When the reaction RuOF4* → RuOF3* + F* on Ru(0001) precovered with 23.6 B per nm² (1.02 nm² cell) is calculated with rev-vdW-DF2 (remark: the layer has a lower arrangement that the search missed; the search may have missed a lower arrangement of the layer), the dTS(Ru-F), breaking bond is 2.49 Å, the ν‡ (magnitude of the imaginary frequency, fixed slab) is 39 1/cm, the transition-state net Bader charge of the adsorbate is -2.52 e and the zero-point vibrational energy correction to the forward reaction barrier is 0.00 eV.